Computed values

| crystal | space group | system | functional | remark | result |
|---|---|---|---|---|---|
| Co$_{4}$IrTi | F$\bar{4}$3m, no. 216 | Cu substitutional on Co, 1 in 16 | PET-OMat-S (machine-learned potential) | - | energy of substitution 0.48 eV |
| Cl$_{3}$NY$_{2}$ | Pbcn, no. 60 | neutral Cl vacancy (8-fold site), 24-atom cell | SCAN+rVV10 | doubtful | total spin magnetic moment of the cell 1 μ_B |
| Al$_{3}$MgSr | I$\bar{4}$m2, no. 119 | neutral Al interstitial, 45-atom cell | HSEsol | - | electronic DOS in a window of about ±0.4 eV centered on the Fermi energy 0.266 states/eV per atom |
| NbRbS$_{3}$ | Cmc2$_{1}$, no. 36 | (010) slab, 6.1 Å film | hybrid DFT (HSE06) | - | ionization potential (IP) 5.19 eV |
| HgZnSSe | P2221 | (110) surface, 4.1 Å film | DFT (PBEsol) | - | ionization potential (IP) 5.72 eV |
| AsCl$_{5}$Fr$_{2}$ | I4mm, no. 107 | Br substitutional on Cl (site 2 of 2), 1 in 20 | r2SCAN+rVV10 | doubtful: it includes the strain energy of another functional's geometry | energy of substitution 0.28 eV |
| NiSi$_{3}$Zr$_{3}$ | C2/m, no. 12 | - | r2SCAN+rVV10 | doubtful: it includes the strain energy of another functional's geometry | formation energy -0.99 eV per atom |
| Co$_{2}$MoPt | I$\bar{4}$m2, no. 119 | (100) slab, 3.7 Å film | PBEsol+DMFT | - | maximum PM-phase persistent d-shell moment 1.187 μ_B; largest instantaneous d-electron local moment 1.906 μ_B; quasiparticle mass renormalization 2.603 |
| alpha-tungstia | P4/ncc, no. 130 | In substitutional on W, 25% In | hybrid DFT (HSE06) | - | theoretical E$_{gap}$ (HOMO-LUMO) 0.000 eV |
| Heusler Ni$_{2}$SnU | - | (110) slab, 9.0 Å film | DFT (LDA) | doubtful: it includes the strain energy of another functional's geometry | surface energy σ 1.71 J/m2 |
| CrTi2ZrN4 | R3m | - | DFT (PBEsol) | - | lattice parameter a 3.044 Å; c 28.93 Å; theoretical density 6.327 g/cm^3; average nearest-neighbor distance 2.110 Å; smallest interatomic separation 2.057 Å |
| LaO$_{6}$OsRb$_{2}$ | Fm$\bar{3}$m, no. 225 | (110) slab, 9.0 Å film | hybrid DFT (HSE06) | - | theoretical band gap E$_{g}$ 0.00 eV |
| Al$_{2}$HfNb$_{2}$ | P4/mbm, no. 127 | Ge substitutional on Al, 1 in 12 | rVV10 | doubtful: it includes the strain energy of another functional's geometry | energy of substitution -0.51 eV |
| As$_{2}$NiTi$_{6}$ | - | film with its surfaces parallel to the (10$\bar{1}$0) planes, about 12 Å thick (on the ordered crystal's own axes), with Nb for the outermost Ti | hybrid DFT (HSE06) | - | theoretical band gap E$_{g}$ 0.00 eV |
| AlGa$_{5}$P$_{5}$Sb | Pmm2, no. 25 | neutral Ga-on-P antisite (site 2 of 5), 24-atom cell | hybrid DFT (HSE06) | - | theoretical E$_{gap}$ (HOMO-LUMO) 0.000 eV; maximum atom-resolved spin moment 0.001 μ_B |
| Ir | C2/m | neutral Ir vacancy (site 2 of 2), 27-atom cell | hybrid DFT (HSE06) | - | electronic DOS in a window of about ±0.4 eV centered on the Fermi energy 0.824 states/eV per atom |